{"formula": "monoclinic HfO2", "case": "substitutional C on the O site paired with substitutional Ba on the Hf site, charge +1, spin 1/2, on the O site with 3 Hf at a mean 2.08 Å, about C1 symmetry, nucleus: Ba with 8 O at 2.37 to 3.33 Å, part of the defect, 3.08 Å from the atom with the most spin", "xc": "r2SCAN on HSE06 geometries", "remark": "this charge is never the stable one; the isotropic part lacks core polarization", "isotropic ¹³⁷Ba hyperfine coupling a [MHz]": 10.5, "anisotropic ¹³⁷Ba hyperfine parameter b (A∥ = a + 2b) [MHz]": 6.20}